monoclinic Sc2Al4As5Se (C2); MACE-MPA-0 (machine-learned potential); volume per atom: 19.5 Å³ per atom
orthorhombic Mg2MnSe3 (100) surface (Imm2), 6.3 Å thin film; HSE06 (remark: not the ground state); mean nearest-neighbor separation: 2.510 Å; slab thickness between the outermost nuclei: 4.428 Å; minimum atomic pair distance r_min: 2.480 Å
monoclinic TaMoS2Te2 (Pm), sheet, 1 ML; HSE06; density of electronic states g(E) within roughly 0.2 eV on either side of the Fermi level: 0.306 states/eV per atom
tetragonal Mg3AgIn12 (P4/mmm), neutral antisite Ag on the Mg sublattice (site 2 of 2), 32-atom host supercell; r2SCAN; mean outward NN displacement Δr around the defect: -0.025 Å; largest atomic shift in the host crystal: 0.042 Å
HfRhGe (P31m), Zn substituting for Ge (next to 3 Hf and 6 Rh), 1 in 9; PBEsol; density of electronic states g(E) within roughly 0.4 eV on either side of the Fermi level: 0.576 states/eV per atom
monoclinic MnTa2S6 (C2/m); r²SCAN+D3(BJ); density of electronic states g(E) within roughly 0.2 eV on either side of the Fermi level: 0.264 states/eV per atom; spin polarization near the Fermi level: -59.74 %; maximum spin magnetic moment on a single atom: 1.933 μB
Ba2IrBiN (P4/mmm); r2SCAN; lattice parameter a: 6.168 Å; cell length c: 3.724 Å
monoclinic VNbO4 (110) surface (C2/c), 8.8 Å thin film; PBEsol+DMFT; calculated bandgap energy: 0.90 eV